Computed values

amorphous InGaZnO4 (a-InGaZnO4), In atom (bonded to 6 O; 2.54 Å from the defect) at interstitial H (charge +1; as a hydroxyl; nearest metals Zn at 2.3 Å, Zn at 2.4 Å, Zn at 2.5 Å, In at 2.5 Å and In at 2.7 Å) by r2SCAN (remark: such values missed their lab check, which had only other elements; a learned potential made the glass) → quadrupole coupling C_Q of ¹¹⁵In 148 MHz, field-gradient asymmetry η 0.60